Simulation summary

Task: estimate the HISS result for O-site vacancy in amorphous quaternary In–Ga–Zn–O, In:Ga:Zn = 1:3:6 (averaged over samples) (remark: a learned potential made the glass; not checked against measurements).
Answer: migration energy for long-range transport measured from the global-minimum site, charge state +2 1.76 eV

Task: estimate the r2SCAN+rVV10 result for the reaction Ru(cymene)(chd) → C16H21Ru* + H* (by C-H scission; Ru(cymene)(chd) = (1,3-cyclohexadiene)(p-cymene)ruthenium) at a full inhibitor layer of acetylacetone (enol) (bound by Hacac → C5H7O2* + ½ H2; 2.5 per nm²), less one molecule per cell, on pristine Ru(0001) (surface cell area 1.57 nm²) (remark: not checked against measurements; a spectator ligand has slipped on or left its metal; other bonds change too).
Answer: reaction energy before product desorption, relative to the separated reactants -0.92 eV

Task: estimate the HISS result for the $\mathrm{Pd_{Hf}}$ defect in monoclinic HfO$_2$ (P2$_1$/c, #14) (spin magnetic moments of 1 and 0 μB in charge states +1 and 0, respectively) (remark: the host also self-traps holes; such values missed their lab check).
Answer: Franck-Condon photoionization energy for hole release from charge +1 2.19 eV

Q: What does transition-state theory on rev-vdW-DF2//r2SCAN+rVV10 give for the etch step (*O)2(*S)SiF + HCl(g) → (*O)2SiClF + *SH (HCl breaking the Si-S back bond; S in place of one of the site's O neighbours) on hydroxylated α-cristobalite SiO$_2$(101) (4.9 OH/nm², single silanols) (cell area 1.63 nm²) (remark: r2SCAN+rVV10 missed its lab check on barriers)?
A: The log10 reaction rate (s⁻¹ per free site, from gas, 1 Torr, 25 °C) is -13.3, the log10 reaction rate (s⁻¹ per free site, from gas, 1 Torr, 250 °C) is -6.5, the log10 reaction rate (s⁻¹ per free site, from gas, 1 Torr, 600 °C) is -2.7, the common logarithm of the rate coefficient in s⁻¹ for crossing the barrier from the adsorbed state at 25 °C is -8.4, the common logarithm of the rate coefficient in s⁻¹ for crossing the barrier from the adsorbed state at 250 °C is 0.2 and the common logarithm of the rate coefficient in s⁻¹ for crossing the barrier from the adsorbed state at 600 °C is 4.8.

Task: estimate the DFT-PBEsol result for monoclinic P21/c ZrO$_2$ (epitaxial constraint: polar phase (111), biaxial strain +2%, orientation chosen by lowest energy for this phase) (remark: not checked against measurements).
Answer: total energy difference with respect to the Pca2_1 ferroelectric film -21.0 meV per formula unit

Q: What does RPBE give for Au lattice-matched in-plane to an Mo(110) substrate (remark: the same calculation in r2SCAN+rVV10 missed its lab check on wetting)?
A: The ΔE per atom for adding monolayer 1 from unstrained bulk metal (< 0 for wetting) is -0.61 eV, the energy per atom to add ML 2, referenced to strain-free bulk metal is -0.02 eV, the energy per atom to add ML 3, referenced to strain-free bulk metal is 0.08 eV, the excess surface energy of the monolayer-covered substrate over the bare substrate, bulk-metal reference is -1.37 J m⁻², the −E$_{ads}$ per atom for the first monolayer, relative to free atoms (positive = bound) is 3.07 eV and the subsurface burial energy of the first monolayer, per atom (negative if burial is favored) is 1.43 eV.

Q: What does HISS give for H_i in a-In-Zn-O (In:Zn = 1:1) (remark: a learned potential made the glass; not checked against measurements; leaves out levels buried in the valence band; some of its traps are shallow in r2SCAN, and may ionise in a larger cell)?
A: The standard deviation over sites of the filled Kohn-Sham defect level (charge -1, as a hydroxyl beside two trapped electrons) is 0.49 eV.

Task: estimate the LDA on r2SCAN+rVV10 geometries result for (001)-oriented polar orthorhombic Hf$_{0.5}$Zr$_{0.5}$O$_2$ (space group Pca2_1) between short-circuited (110)-oriented molybdenum electrodes (8 cation planes thick, ordered alloy, bcc Mo strained to fit the film, abrupt single-domain model, polarization counted from cubic fluorite, with 1/2 O removed for each outermost cation at its top interface, at the bottom electrode) (remark: the same calculation in r2SCAN+rVV10 missed its lab check; includes any change in the interface's bonding).
Answer: change in electron Schottky barrier height on polarization reversal (P away from minus toward the electrode) 0.14 eV